Simulation summary

compound	system	functional	remark	result
β-Si3N4(0001) terminated with 6.0 NH2 and 6.0 NH groups per nm²	reaction Co(CO)3(NO) → Co(CO)2(NO)* + CO (neutral ligand's displacement), 1.50 nm² cell	rev-vdW-DF2//r2SCAN+rVV10	not checked against measurements; a higher saddle may lie on the way	activation energy from the adsorbed state 1.06 eV; relative energy of the transition state (zero = separated reactants) 0.74 eV; reverse reaction barrier relative to the adsorbed product state 0.59 eV; maximum uphill energy along the full pathway through desorption, from any state to any later one 1.06 eV
amorphous SiO2 surface bearing 4.1 OH groups per nm²	reaction O-H* + O-PCl2* → (O)2PCl* + HCl (later ligand exchange; following O-H* + PCl3 → O-PCl2* + HCl; the grafted P is bonded to one O of the surface), 1.45 nm² cell	ωB97M-V//r2SCAN+rVV10	r2SCAN+rVV10 missed its lab check on barriers; one patch of a glass that a learned potential made	energy barrier 1.40 eV; reverse reaction barrier relative to the adsorbed product state 1.45 eV